Simulation summary

monolayer of MoS2, then modified (S replaced by O: 0.7 per nm²), recoil ejection of O from the surface, O atom 0.54 Å below the topmost atom, with 3 O-Mo bonds to the surface, recoil along the outward surface normal, 1.40 nm² cell, 0 K
functional: r2SCAN meta-GGA
mean length of its O-Mo bonds to the surface (before the kick): 2.07 Å
Bader charge of the kicked O (before the kick): -0.94 e
mean Bader charge of the Mo bonded to it (before the kick): 1.25 e